Computed values

Cs2Cd2O3 in C2/m, #12, (001) facet by r²SCAN+rVV10 => E_vac − E_VBM 2.94 eV